Calculated properties

Br4I3Cl [Imm2]
functional: rev-vdW-DF2
heat of formation: -0.40 eV atom⁻¹

rhombohedral W4C3 [R-3m, rhombohedral]
functional: PBEsol
heat of formation: 0.11 eV atom⁻¹

monoclinic MgMnF4 [C2/c, monoclinic]
functional: r²SCAN+rVV10
remark: doubtful: it includes the strain energy of another functional's geometry
heat of formation: -3.37 eV atom⁻¹

rhombohedral Ti4Ru [R-3m, rhombohedral]
functional: r²SCAN+SOC
remark: doubtful: it includes the strain energy of another functional's geometry
heat of formation: -0.36 eV atom⁻¹

Mg2BeHg9S6Te6 [Cm]
functional: PBEsol
heat of formation: -0.30 eV atom⁻¹

monoclinic HfGeN2O [Cc, monoclinic]
functional: r2SCAN
heat of formation: -1.48 eV atom⁻¹

cubic Ba2SnBiO6 [Fm-3m, cubic]
functional: OFR2
heat of formation: -2.11 eV atom⁻¹

tetragonal Mn3CoFe6Ni6 [I4mm, tetragonal]
functional: MACE-MPA-0 (machine-learned potential)
heat of formation: -0.01 eV atom⁻¹

rhombohedral CaMgSbI [R-3m, rhombohedral]
functional: LDA
remark: doubtful: it includes the strain energy of another functional's geometry
heat of formation: -1.20 eV atom⁻¹

monoclinic HfTi2Fe3IrRh2Ga3 [Cm, monoclinic]
functional: LDA
remark: doubtful: it includes the strain energy of another functional's geometry
heat of formation: -0.70 eV atom⁻¹

trigonal Pt2Ni3Sn4 [P3m1, trigonal]
functional: HSE06
remark: doubtful: it includes the strain energy of another functional's geometry
heat of formation: -0.44 eV atom⁻¹

monoclinic Al2InGa5As7Sb [Pm, monoclinic]
functional: PBEsol
heat of formation: -0.26 eV atom⁻¹

monoclinic Ba2H2Br3Cl [Pm, monoclinic]
functional: PET-MAD-S 1.6 (machine-learned potential)
heat of formation: -2.05 eV atom⁻¹

tetragonal TiIr4Al5 [P4/mmm, tetragonal]
functional: r²SCAN+SOC
remark: doubtful: it includes the strain energy of another functional's geometry
heat of formation: -0.90 eV atom⁻¹

monoclinic Mg2Cd3Se2Te3 [Cm, monoclinic]
functional: PBEsol
heat of formation: -0.67 eV atom⁻¹

MoSeTe [Pnnm]
functional: PET-MAD-S 1.6+D3(BJ) (machine-learned potential)
heat of formation: -0.53 eV atom⁻¹